Formula & Symmetry & Case & measured & Functional & Remark & Result \\
\hline
ordered ZnSn$_{0.5}$Si$_{0.5}$N$_2$ & #31 & vanadium replacing Sn & - & r2SCAN, against HSE06's band edges & - & donor level below the CBM 0.87 eV; energy separation between the deepest defect level and the nearest band edge 0.87 eV \\
NbBaS$_3$ & #194 & - & - & r2SCAN+rVV10 & - & mass per unit volume 4.66 g cm⁻³; decomposition energy ΔE$_d$ (compound minus competing phases) 3 meV atom⁻¹; cohesive energy E$_c$ 5.41 eV per atom; DOS at E$_F$ 0.26 per eV per atom \\
CuHfGe & #139 & - & - & DFT-PBEsol & - & net magnetic moment μ 0.00 Bohr magnetons per atom \\
Cu$_7$LiGe$_8$O$_8$N$_8$ & #8 & - & - & r2SCANh & - & theoretical electronic band gap 2.18 eV \\
CuGdSb$_2$ & #129 & - & - & r2SCAN+rVV10 & - & elongation of the equilibrium crystal shape 1; equilibrium morphology flatness 1.05; area fraction of the dominant facet family in the Wulff shape 19 %; Wulff-averaged surface energy 0.99 J/m2; 5 nm particle formation energy -0.547 eV per atom; sphericity of the equilibrium crystal shape 0.97 \\
MgTi4N5 & Immm & (010) surface & - & RPBE & - & energy of nitrogen adsorption with the revised Perdew–Burke–Ernzerhof (RPBE) functional 1.13 eV \\
tetragonal WSi2 & I4/mmm & dilute Ge solute & - & DFT (r2SCAN) & - & Ge solution enthalpy 0.35 eV; solution energy of Ge at the solubility limit 0.35 eV; relaxation volume of the Ge solute 2.5 Å^3 \\
AgHf$_2$N & #194 & - & - & DFT (r2SCAN) & - & elastic shear modulus 65 GPa; Young's modulus 171 GPa \\
GaMn$_3$V$_2$ & #164 & - & - & DFT (r2SCAN) & - & E$_{form}$ -0.30 eV per atom \\
CdCu$_6$GeS$_8$ (110) & #216 & - & - & the study of adsorption in HSE06 (starting from r2SCAN's structures) & - & HSE06-calculated hydrogen adsorption energy ΔE_H -0.96 eV \\
nickel orthoarsenate & #14 & - & Ni3(AsO4)2 (phase not stated): formation enthalpy = -1849.3 kJ/mol (298.15 K) & r2SCAN+U & - & E$_{form}$ -1.40 eV per atom \\
half-Heusler ScNiSb & F-43m & - & - & r2SCAN+rVV10 & - & K$_0$ 116 GPa \\
TbFeSi2 & P21/m & - & - & DFT (r2SCAN) & 4f moments left out & largest site-resolved magnetic moment 0.89 μB; magnetization 0.00 T; abs((N_↑ − N_↓)/(N_↑ + N_↓)) at E$_F$ 0.00 %; energy change from FM to the most stable non-FM ordering -6 meV per magnetic atom \\
C15 LaNi2 & Fd-3m & - & - & r2SCAN, from the Fermi surface & - & mean plasma energy ħω_p 3.67 eV \\
RbAlO2 & Fd-3m & (100) surface & - & DFT (r2SCAN) & - & surface energy γ 1.23 J/m2 \\
Rh$_2$B & #160 & no spin & - & DFT (r2SCAN) & - & theoretical electronic band gap 0.00 eV \\